Computed values

Hf5Rh4Cu(110) in P4/mmm, #123, 4.6 Å slab / r²SCAN / surface energy 1.66 J/m²
BaCaZn(110) in P4/nmm, #129, 8.1 Å slab / HSE12s (remark: doubtful: it includes the strain energy of another functional's geometry) / surface energy 0.42 J/m²
Ti4Mo3(010) in Cm, #8, 7.9 Å slab / LDA (remark: doubtful: it includes the strain energy of another functional's geometry) / surface energy 2.81 J/m²
MnNi3Ga2(10-10) in P-3m1, #164, 3.5 Å slab / PBEsol / surface energy 1.97 J/m²
BaGaAl(100) in P4/nmm, #129, 6.7 Å slab / optB88-vdW (remark: doubtful: it includes the strain energy of another functional's geometry) / surface energy 0.74 J/m²
dirhodium trisulfide(010) in Pbcn, #60, 11.9 Å slab / HSE06 (remark: doubtful: it includes the strain energy of another functional's geometry) / surface energy 1.28 J/m²
nickel(III) fluoride(11-20) in R-3, #148, 12.0 Å slab / vdW-DF (remark: doubtful: it includes the strain energy of another functional's geometry) / surface energy 0.83 J/m²
YPdBC in P4/nmm, (100) surface, 5.6 Å film / r2SCAN+D3(BJ) / surface energy 2.27 J/m²
MgScZnIn(110) in F-43m, #216, 7.2 Å slab / r²SCAN / surface energy 0.95 J/m²
Y2PTe(11-20) in R-3m, #166, 4.1 Å slab / r²SCAN / surface energy 1.03 J/m²
LiRhSe2(10-10) in P-3m1, #164, 13.0 Å slab / N12 / surface energy 0.69 J/m²
Pd2AgCuIn(11-20) in R3m, #160, 7.2 Å slab / N12 (remark: doubtful: it includes the strain energy of another functional's geometry) / surface energy 0.99 J/m²
α-molybdenum diboride(11-20) in P6/mmm, #191, 6.0 Å slab / PET-OMAD-S (machine-learned potential) / surface energy 2.38 J/m²
CdHg2Zn2Te5 in C2, (100) surface, 20.0 Å film / PET-OMAD-S (machine-learned potential) / surface energy 0.44 J/m²
SrVCoP2 in I-4m2, (100) surface, 5.7 Å film / r²SCAN (remark: doubtful: it includes the strain energy of another functional's geometry) / surface energy 1.53 J/m²
Ta3Mo2 in I4/mmm, (110) surface, 6.8 Å film / EAM (force field) / surface energy 2.10 J/m²
Mn2IrN(11-20) in P-6m2, #187, 9.2 Å slab / r²SCAN (remark: doubtful: the cells may be in different spin or electronic states, so their differences needn't come from the stated change) / surface energy 1.59 J/m²
NiCu(001) in C2/m, #12, 15.4 Å slab / LDA (remark: doubtful: it includes the strain energy of another functional's geometry) / surface energy 2.99 J/m²
TiVZn4 in P4/mmm, (101) surface, 10.6 Å film / HSE06 (remark: doubtful: it includes the strain energy of another functional's geometry) / surface energy 1.80 J/m²
ZnGaBi(110) in F-43m, #216, 13.9 Å slab / rev-vdW-DF2 (remark: doubtful: it includes the strain energy of another functional's geometry) / surface energy 0.46 J/m²
WAlN2 in P3m1, (11-20) surface, 6.0 Å film / optB88-vdW (remark: doubtful: it includes the strain energy of another functional's geometry) / surface energy 1.92 J/m²
PbSnS2(010) in C2/m, #12, 8.2 Å slab / HSE06 (remark: doubtful: it includes the strain energy of another functional's geometry) / surface energy 0.11 J/m²
W2MoCrN4 in P-6m2, (11-20) surface, 7.0 Å film / MS-B86bl (remark: doubtful: it includes the strain energy of another functional's geometry) / surface energy 2.24 J/m²
CoPt(11-20) in R3m, #160, 5.3 Å slab / PET-OMat-S (machine-learned potential) / surface energy 2.11 J/m²
Ag9Cu(110) in P4/m, #83, 18.0 Å slab / r2SCAN+D3(BJ)-ATM+SOC (remark: doubtful: it includes the strain energy of another functional's geometry) / surface energy 1.39 J/m²
Co4Al5Si(010) in C2/m, #12, 4.0 Å slab / r2SCAN-L (remark: doubtful: it includes the strain energy of another functional's geometry) / surface energy 1.85 J/m²
YSc2Ni3 in P4/mmm, (110) surface, 9.0 Å film / optPBE-vdW (remark: doubtful: it includes the strain energy of another functional's geometry) / surface energy 1.27 J/m²
CaRu2O6(11-20) in P-31m, #162, 7.8 Å slab / PBEsol / surface energy 0.96 J/m²
SrSnS2 in P21/m, (001) surface, 11.8 Å film / optB86b-vdW (remark: doubtful: it includes the strain energy of another functional's geometry) / surface energy 0.51 J/m²
Sr2Ca(110) in I4/mmm, #139, 5.8 Å slab / r2SCAN+D4 / surface energy 0.41 J/m²
Pd8Si2P(110) in C2/m, #12, 11.6 Å slab / r²SCAN / surface energy 1.59 J/m²
Zr4CuGa(101) in P4/mcc, #124, 4.1 Å slab / HSEsol (remark: doubtful: it includes the strain energy of another functional's geometry) / surface energy 1.86 J/m²